Calculations on N in an interstitial position (N$_{\mathrm{i}}$) in cubic yttrium(III) oxide with DD-RSH-CAM yield a N–O nearest-neighbour bond length for charge +3 of 1.24 Å, a N–O nearest-neighbour bond length for charge +2 of 1.33 Å, a N–O nearest-neighbour bond length for charge +1 of 1.22 Å, a N–O nearest-neighbour bond length for charge 0 of 1.33 Å and a N–O nearest-neighbour bond length for charge -1 of 1.46 Å.
Calculations on interstitial N in HfO2 in P42/nmc with DD-RSH-CAM (remark: this charge state isn't settled) yield a N–O nearest-neighbour bond length for charge +5 of 1.21 Å, a N–O nearest-neighbour bond length for charge +3 of 1.35 Å, a N–O nearest-neighbour bond length for charge +1 of 1.39 Å, a N–O nearest-neighbour bond length for charge 0 of 1.32 Å, a N–O nearest-neighbour bond length for charge -1 of 1.44 Å and a N–O nearest-neighbour bond length for charge -2 of 1.44 Å.
Calculations on substitutional N on the O site (N$_{\mathrm{O}}$) in ferroelectric lithium metatantalate with DFT (r2SCAN) yield a N–O nearest-neighbour bond length for charge +5 of 1.27 Å, an off-center displacement of N (charge state +5) of 1.48 Å, a N–O nearest-neighbour bond length for charge +4 of 1.36 Å, an off-center displacement of N (charge state +4) of 1.52 Å, a N–O nearest-neighbour bond length for charge +2 of 1.36 Å and an off-center displacement of N (charge state +2) of 0.66 Å.
With DD-RSH-CAM, we obtain for substitutional N on the O site (N$_{\mathrm{O}}$) in B-tantalum(V) oxide (occupying 8f with 2 Ta neighbours at an average 1.92 Å) (remark: this charge state isn't settled) a N–O nearest-neighbour bond length for charge +5 of 1.19 Å, an off-center displacement of N (charge state +5) of 1.82 Å, a N–Ta nearest-neighbour bond length for charge -1 of 1.81 Å and an off-center displacement of N (charge state -1) of 0.09 Å.
With DFT (r2SCAN), we obtain for substitutional N on the O site (N$_{\mathrm{O}}$) in tetragonal perovskite barium titanium oxide (Wyckoff 2c, CN = 2 (Ti), d$_{avg}$ = 1.99 Å) (remark: the perfect host is probably unstable at 0 K; this charge state isn't settled) a N–O nearest-neighbour bond length for charge +3 of 1.43 Å and an off-center displacement of N (charge state +3) of 1.41 Å.
Calculations on N in an interstitial position (N$_{\mathrm{i}}$) in magnesium aluminum oxide spinel in Fd$\bar{3}$m with hybrid DFT (HSE06) yield a N–O nearest-neighbour bond length for charge +3 of 1.21 Å, a N–O nearest-neighbour bond length for charge +1 of 1.23 Å, a N–O nearest-neighbour bond length for charge 0 of 1.34 Å, a N–O nearest-neighbour bond length for charge -1 of 1.48 Å and a N–Al nearest-neighbour bond length for charge -3 of 1.77 Å.